compound; space group; case; functional; density of states within about 0.4 eV of the Fermi energy [states/eV per atom]
Ta7Mo; Cmmm; Hf substituting for Ta (next to 8 Ta), 14.3% Hf; r2SCAN+SOC; 1.163